DFT results

crystal & space group & method & mean In-site bond distance (CN = 4) [Å] \\
\hline
In4P3As & Cm & DFT-PBE & 2.605 \\